Compound, Space group, Theory, Average distance from Bi to its 2 nearest neighbors [Å]
Ca₂ZnNBi, "P2₁/m, No. 11", r²SCAN, 2.632
Cs6Sn2Bi3Sb3, P1, r²SCAN, 2.984
BiSbP₂S₂, "P1, No. 1", HSE06+D3, 2.624